t-ZrO₂ (101) slab in vacuum (P42/nmc, 6 cation layers), indexed on a 3.6 × 3.6 × 5.2 Å cell, bare, doped with 1 Be for Zr and 1 O vacancy per 45 Å² cell, dopants in the second cation layer by LDA on r²SCAN+rVV10 geometries (remark: not checked against measurements; the doped film is only metastable) => dopant solution energy per Be atom, wurtzite BeO consumed and monoclinic ZrO₂ released 1.685 eV per Be, Δ(E_vac,near − E_vac,far) on doping (faces near to and far from the dopants) -0.85 eV